Simulation summary

Within HSE06 hybrid DFT, MnNi2Al3 (space group P4/mmm) (remark: doubtful: the cell isn't fully relaxed) is found to have a ΔEf of -0.5 eV per atom.
Within BLYP, O8 Ru2 Ta1 V1 (space group Imm2, orthorhombic) (+2.4% equibiaxial strain in (010)) is found to have a near-Fermi-level density of states (DOS, window half-width ≈ 0.4 eV) of 0.452 states/eV per atom.
Au2 V1 (space group Cmcm, orthorhombic) (-1.5% [100] uniaxial strain) was studied in BEEF-vdW, where its calculated band gap Eg equals 0.0 eV.
ordered WPtS1.5Se2.5 (space group Pm, monoclinic) was studied in r2SCAN+rVV10, where its volumetric mass density equals 8.408 g cm⁻³, its mean NN distance equals 2.455 Å, its lattice constant a equals 6.087 Å, its cell parameter along the b axis equals 3.476 Å, its cell parameter along the c axis equals 11.66 Å and its conventional unit cell angle β equals 90.73 deg.
Within PET-MAD-S 1.6 (machine-learned potential), Mg1 Na1 Rb1 Te2 (space group I-4m2, tetragonal) (remark: without LO-TO splitting) is found to have an ω_max(Γ) of 246 cm⁻¹.
Within MACE-MPA-0 (machine-learned potential), Lu2NiIrAl4 (space group Amm2) is found to have a V/N of 18 Å³ per atom.
F6 Mn1 (space group R-3, rhombohedral) was studied in rVV10, where its maximum site-projected spin moment equals 0.998 μB.
Rb3CrO4 (space group I-42m) was studied in r2SCAN meta-GGA, where its ΔEf equals -1.9 eV per atom.
Within SCAN+rVV10, Co1 Fe4 Sn2 (space group R-3m, rhombohedral) is found to have a near-Fermi-level density of states (DOS, window half-width ≈ 0.2 eV) of 0.453 states/eV per atom, a degree of spin polarisation around EF of -32.22 % and a maximum site-projected spin moment of 2.811 μB.
Within r2SCAN meta-GGA, Ti2W5 (space group Fmmm) (-2.25% biaxial strain in the (001) plane) is found to have a V/N of 16 Å³ per atom.
CoRhAg14 (space group Cmmm) was studied in GGA-PBEsol, where its magnetic moment equals 0.1 μB per atom.
Co1 Mn1 Pt1 Sn1 (space group F-43m, cubic) was studied in TPSS, where its V/N equals 15 Å³ per atom.
Within SevenNet-l3i5 (machine-learned potential), Pt2 Rh3 (space group R-3m, rhombohedral) is found to have a V/N of 15 Å³ per atom.
Within HSE06 hybrid DFT, La1 Mn1 N1 Si1 (space group P4/nmm, tetragonal) (-2.4% [001] uniaxial strain) is found to have a calculated band gap Eg of 0.0 eV.
Within HSE06 hybrid DFT, Nb2TiMo (space group P4/mmm) (+1% uniaxial strain along [001]) is found to have a near-Fermi-level density of states (DOS, window half-width ≈ 0.2 eV) of 0.934 states/eV per atom and an average band velocity magnitude at EF of 5.149 10⁵ m/s.
ordered PtS1.6Se0.4 (space group P-3m1, trigonal) (under an applied pressure of 1.5 GPa) was studied in HSE06+D3, where its calculated band gap Eg equals 0.6 eV.